DFT results

* amorphous InGaZnO4 cooled from the melt at 270 K/ps, Zn atom (bonded to 4 O at 1.96 to 2.10 Å), defect-free, melt-quenched sample 8: DFT-r2SCAN (remark: such values missed their lab check; a learned potential made the glass) ⁶⁷Zn NQCC (C_Q) -22.0 MHz, asymmetry η_Q of the quadrupole coupling tensor 0.32